{"formula": "ZrTe3", "sg": "P21/m, No. 11", "xc": "r²SCAN+rVV10", "shear modulus G [GPa]": 19, "modulus of elasticity [GPa]": 48}
{"formula": "Ba5Hf4S13", "sg": "I4/mmm, No. 139", "xc": "r²SCAN+rVV10", "shear modulus G [GPa]": 41, "modulus of elasticity [GPa]": 103}
{"formula": "HfZr2N2", "sg": "P-3m1", "xc": "r2SCAN", "shear modulus G [GPa]": 61, "modulus of elasticity [GPa]": 167}
{"formula": "VSCl", "sg": "Pmmn, No. 59", "xc": "r²SCAN+D4", "shear modulus G [GPa]": 25, "modulus of elasticity [GPa]": 59}
{"formula": "Li6Er(BO3)3", "sg": "P21/c, No. 14", "xc": "r2SCAN", "shear modulus G [GPa]": 45, "modulus of elasticity [GPa]": 115}
{"formula": "Ca2FeTeO6", "sg": "P21/c", "xc": "r²SCAN+U", "shear modulus G [GPa]": 63, "modulus of elasticity [GPa]": 165}
{"formula": "V6ReGa", "sg": "Pm-3, No. 200", "xc": "r2SCAN", "shear modulus G [GPa]": 87, "modulus of elasticity [GPa]": 230}
{"formula": "half-Heusler LuPtSb", "sg": "F-43m, No. 216", "xc": "r2SCAN", "shear modulus G [GPa]": 56, "modulus of elasticity [GPa]": 145}